Computed values

compound, space group, system, method, remark, electron affinity [eV]
Ti2GeO6, "C2/c, no. 15", "(010) facet, film thickness 12.3 Å", r²SCAN, -, 3.26
Sn2HfS3Se3, "R3, no. 146", "two-dimensional crystal, 3 monolayers", r2SCAN+D3(BJ)-ATM, doubtful, 5.59
Y3PSb2, "I4/mmm, no. 139", "(100) facet, film thickness 4.2 Å", LDA, -, 3.94
CdNaRbO2, -, "thin (001)-oriented layer, ~7 Å thick, indexed on the ordered crystal's axes", LDA, -, 2.78
Y4N2Te3, "C2/m, no. 12", "(010) facet, film thickness 8.1 Å", AM05, -, 2.78
ZrS2Br2, -, "Cl substitutional on Br in a sheet, 6.25% Cl-doped", WC, doubtful: the result may have an error that comes from the set-up or the analysis, 4.59
Zn3Se2Te, P63mc, "(10-10) surface, 10.6 Å film", BEEF-vdW, -, 4.12
CaSbO4, "P-1, no. 2", "(100) facet, film thickness 15.4 Å", r²SCAN, -, 4.08
PbHfSr2O6, "P2_1/c, no. 14", "(010) facet, film thickness 11.8 Å", GGA-PBEsol, -, 4.36
β-TaNO, P21/c, "(110) surface, 3.5 Å film", LDA, -, 4.22
ZrBaO3, "R-3c, no. 167", "(11-20) facet, film thickness 11.8 Å", HSE, -, 1.75
TaFePb2O6, "I4/m, no. 87", "(100) facet, film thickness 5.6 Å", rMS-RPBEl, not the ground state, 2.80